Simulation summary

Formula  System  Method  Remark  Result
Ga dangling bond with two As and one O back-bond near the Al$_{2}$O$_{3}$/cation-terminated In$_{0.5}$Ga$_{0.5}$As(001) interface  0.5 Å into the In0.5Ga0.5As from interface 1, the upper cation-terminated (001) face of In0.5Ga0.5As against Al2O3, total charge 0, reaction: among the atoms of Ga• + HCl, a step that breaks As-In, In-O, O-Al and Cl-H and forms In-O, In-Cl, Ga-H and Al-O  r²SCAN+rVV10  one path at one site in one model; a more direct path may be much lower; an end point may not be fully relaxed; the reactants have a lower arrangement; not checked against measurements  E$_{a}$,fwd 0.13 eV
Ge DB backed by three Ge atoms near the Ge(110)/GeO$_{2}$ interface  0.8 Å into the Ge from interface 2, total charge 0, reaction: Ge• + H2 → Ge-H + H  r2SCAN meta-GGA  one path at one site in one model; the released atom ends up bonded, not free; not checked against measurements  E$_{a}$,fwd 1.27 eV; activation energy for the reverse reaction, E$_{a}$,r 0.88 eV; reaction energy 0.40 eV
a Ge dangling bond (backed by two Si and one Ge) near the interface of SiO2 on relaxed Si0.75Ge0.25(001)  0.9 Å into the Si0.75Ge0.25 from interface 1, total charge 0, reaction: Ge• + HF → Ge-F + H  HSE06 hybrid DFT  one path at one site in one model; the released atom ends up bonded, not free; not checked against measurements  E$_{a}$,fwd 1.39 eV
Si dangling bond back-bonded to three C atoms near the interface of SiO$_{2}$ on the polar (0001) and (000-1) faces of 4H-SiC  0.8 Å into the 4H-SiC from interface 1, the Si face, (0001), of 4H-SiC against SiO2, total charge 0, reaction: Si• + H2S → Si-SH + H  RPBE  one path at one site in one model; more than one step, with one saddle converged; not checked against measurements  E$_{a}$,fwd 1.72 eV
Si dangling bond (backed by three O) near the interface of SiO2 on Si(001) under 1.5% biaxial compression  3.6 Å into the amorphous SiO2 from interface 2, total charge 0, reaction: Si• + H2 → Si-H + H  HSE06 hybrid DFT  one path at one site in one model; an end point may not be fully relaxed; this method missed its lab check  E$_{a}$,fwd 0.46 eV; activation energy for the reverse reaction, E$_{a}$,r 0.17 eV; reaction energy 0.30 eV
near-interface Si dangling bond (back bonds: 2 Si, 1 O) in HfO$_{2}$ on Si(001)  0.6 Å into the Si from interface 2, the lower (001) face of Si against HfO2, total charge 0, reaction: Si-H + HF → Si-F + H2  HISS  one path at one site in one model; not checked against measurements  E$_{a}$,fwd 1.23 eV; activation energy for the reverse reaction, E$_{a}$,r 2.48 eV; reaction energy -1.26 eV